First-principles data

When a (110) surface slab of MnNi3Ga (thickness: approx. 8 Å, indexing: ordered cell) is calculated with hybrid DFT (HSE06), the computed electronic band gap is 0.00 eV.
We ran DFT (r2SCAN) on a Hf dopant on a Ta site (Hf(Ta)) in orthorhombic TaPd2 (Immm, No. 71) (1/9 substitution) and found that its cell parameter a is 2.925 Å, its b lattice parameter is 3.791 Å, its c is 8.480 Å, its average bond length at the dopant site (12 nearest neighbors) is 2.832 Å and its relative change in mean atomic volume is 0.896 %.
When a neutral missing N atom (v(N)) in trigonal Ti4Si2CN (P-3m1, No. 164) (simulation box of 32 atoms) is calculated with DFT (r2SCAN), the density of electronic states g(E) within roughly 0.4 eV on either side of the Fermi level is 0.457 states/eV per atom.
When the neutral Li interstitial (Li(i)) in tetragonal Ba3InS4Cl (I4/mcm, No. 140) (simulation box of 36 atoms) is calculated with DFT (PBEsol), the net spin magnetisation per cell is 1 μ_B and the highest spin magnetic moment among all atomic sites is 0.142 μ_B.